Computed values

* SrY2PdO6 (space group P21/c): r²SCAN shifted to the HSE06 gap refractive index at 589 nm for light polarized at 10° to a 2.25, refractive index at 589 nm at 44° to the c axis 2.26, refractive index along the b axis at 589 nm 2.26
* NiV(BO3)2 (space group P-1): r²SCAN+U shifted to the HSE06 gap refractive index at 589 nm at 47° to the c axis 2.14, refractive index n at 28° from [010] (λ = 589 nm) 2.21, refractive index at 589 nm for light polarized at 18° to a 2.25
* post-perovskite MgGeO3: r²SCAN shifted to the HSE06 gap refractive index for 589 nm light polarised parallel to the a-axis 1.91, refractive index along the b axis at 589 nm 1.87, RI at 589 nm (along c) 1.86 [experimental value: MgGeO3 (phase not stated): refractive index = 1.741 (at 589 nm, least principal value)]
* CsLiTiS3 (space group Cmcm): r²SCAN shifted to the HSE06 gap refractive index for 589 nm light polarised parallel to the a-axis 2.49, refractive index along the b axis at 589 nm 2.51, RI at 589 nm (along c) 2.89
* Rb2Zn2Se2S (space group C2/m): r²SCAN+rVV10 shifted to the HSE06 gap index of refraction at 589 nm almost perpendicular to the ab-plane 2.21, refractive index at 589 nm for light polarized at 4° to a 2.30, refractive index along the b axis at 589 nm 2.32
* C26H36Br2N4O6 (space group P-1): r²SCAN+rVV10 shifted to the HSE06 gap refractive index at 589 nm at 35° to the c axis 1.54, refractive index at 589 nm for light polarized at 45° to a 1.77, refractive index n at 26° from [010] (λ = 589 nm) 1.92
* C5H4NO3PSn (space group P21/c): r²SCAN+rVV10 shifted to the HSE06 gap refractive index at 589 nm for light polarized at 42° to a 1.71, refractive index along the b axis at 589 nm 1.89, refractive index at 589 nm at 38° to the c axis 1.92
* ZnFeGaO4 (space group Imma): r²SCAN+U shifted to the HSE06 gap refractive index for 589 nm light polarised parallel to the a-axis 2.06, refractive index along the b axis at 589 nm 2.10, RI at 589 nm (along c) 2.08